[HSE06 hybrid DFT] Pca2₁ ZrO2 with 6.25% Eu on cation sites, compensated by vacancies on 1.56% of O sites, σ = 0, single SQS configuration, Zr30Eu2O63 (remark: not checked against measurements): a lattice parameter = 5.276 Å, b-axis lattice parameter = 5.087 Å, c lattice parameter = 5.125 Å
[DFT (PBEsol)] 8-formula-unit perovskite BaTiO3 cell containing 2 Gd in place of Ba and 1 vacant Ba site, most stable configuration found, fully relaxed, P4mm symmetry, pseudocubic a ≤ b ≤ c (remark: not checked against measurements; functionals give different forms of the perovskite cell): unit cell parameter a = 3.858 Å, unit cell parameter b = 3.858 Å, unit cell parameter c = 4.199 Å, volume per formula unit = 62.50 Å^3, average cation–anion–cation bond angle between linked octahedra = 160.9 deg